According to PBEsol+DMFT, Pt<sub>7</sub>Pd (Fm-3m, No. 225) (+1.5% biaxial strain in the (001) plane) has a largest paramagnetic-state d-shell local moment at long times of 0.104 μB, a largest instantaneous d-shell moment m<sub>inst</sub> of 0.762 μB and a mass enhancement m*/m of 1.021.
According to PBEsol+DMFT, MnFe7 (Fm-3m) has a largest paramagnetic-state d-shell local moment at long times of 2.914 μB and a largest instantaneous d-shell moment m<sub>inst</sub> of 3.299 μB.
According to PBEsol+DMFT, LaNiAs<sub>2</sub> (P4/nmm, No. 129) (-1% biaxial strain in the (001) plane) has a largest paramagnetic-state d-shell local moment at long times of 0.126 μB, a largest instantaneous d-shell moment m<sub>inst</sub> of 1.014 μB and a mass enhancement m*/m of 1.263.
At the PBEsol+DMFT level, TiMnO<sub>4</sub> (P2<sub>1</sub>/c, No. 14) (-2% biaxial strain in the (001) plane) shows a largest paramagnetic-state d-shell local moment at long times of 2.916 μB and a largest instantaneous d-shell moment m<sub>inst</sub> of 3.123 μB.
According to PBEsol+DMFT, Cr<sub>2</sub>Co<sub>3</sub>Sn<sub>2</sub> (R3m, No. 160) (+1% biaxial strain in the (0001) plane) has a largest paramagnetic-state d-shell local moment at long times of 3.334 μB and a largest instantaneous d-shell moment m<sub>inst</sub> of 3.628 μB.
According to PBEsol+DMFT, LiCo<sub>2</sub>IO<sub>6</sub> (R3, No. 146) has a largest paramagnetic-state d-shell local moment at long times of 0.553 μB and a largest instantaneous d-shell moment m<sub>inst</sub> of 1.193 μB.
At the PBEsol+DMFT level, Ta4Ni (I4/m) shows a largest paramagnetic-state d-shell local moment at long times of 0.126 μB, a largest instantaneous d-shell moment m<sub>inst</sub> of 1.074 μB and a mass enhancement m*/m of 1.091.
According to PBEsol+DMFT, HfZrCo<sub>2</sub>Au<sub>2</sub>Zn<sub>2</sub> (P-4m2, No. 115) has a largest paramagnetic-state d-shell local moment at long times of 0.975 μB, a largest instantaneous d-shell moment m<sub>inst</sub> of 1.582 μB and a mass enhancement m*/m of 2.824.